Calculated properties

Ga4Al4As7Sb (Pm, monoclinic), -3% uniaxial strain along [001] / DFT-PBEsol / electron band mass 0.06 m_0
TlPbCl2Br (Pmma) / GLLB-SC / electron band mass 0.54 m_0